Calculated properties

Calculations on rhombohedral Zr₂InN (R3̄m) with GGA-PBEsol yield a cell volume per atom of 17.1 Å³ per atom.

With GGA-PBEsol, we obtain for orthorhombic HfZrW₂Si₂ (Fmm2) a cell volume per atom of 16.0 Å³ per atom.

Calculations on Y2Ir2Zn (Immm) with r2SCAN meta-GGA yield a cell volume per atom of 20.0 Å³ per atom.

With BEEF-vdW, we obtain for NbAl (P4/mmm) a cell volume per atom of 16.9 Å³ per atom.